At the SevenNet-l3i5 (machine-learned potential) level, the (100) surface of TeO3 (Pnma) (10.6 Å film) shows a surface energy γ of 0.95 J m⁻².